DFT results

| Crystal | Space group | System | Theory | Result |
|---|---|---|---|---|
| CuIn4 | #229 | - | r²SCAN | ΔHf 0.03 eV/atom |
| NbZr2N | #71 | - | LDA | density of states within about 0.2 eV of the Fermi energy 0.710 states/eV per atom; mean Fermi speed 2.666 10⁵ m/s |
| Cd3Zn3S2Se4 | #156 | - | GGA-PBEsol | volume per atom 24.1 Å³/atom |
| Al5NAs2Bi2 | #160 | - | N12 | density of states within about 0.2 eV of the Fermi energy 0.242 states/eV per atom |
| ZrNbFe2P2 | #31 | applied [001]–[010] shear of +3% | r²SCAN | strain energy per atom 5.631 meV per atom; shearing stress 4.524 GPa |
| ordered La3MnIn0.5Ga0.5S7 | #143 | magnetic ordering: ferromagnetic | LDA | magnetic moment 0.42 Bohr magnetons per atom |
| Mg2Fe3Al | #166 | - | LDA | orbital magnetic moment of the most magnetic element 0.045 μB; ν_VRH 0.260; aggregate compressional wave velocity VP 6.250 km s⁻¹; polycrystalline transverse sound velocity 3.560 km s⁻¹; θD^el 497.2 K |
| Ti2Nb2CrN5 | #166 | R-3m ordering, 29% unlike pairs | GGA-PBEsol | volume per atom 9.6 Å³/atom |